DFT results

When Cd3ZnTe3S (space group Pmm2) is calculated with HSE06 (remark: without LO-TO splitting), the highest optical phonon frequency at Γ is 255 cm⁻¹.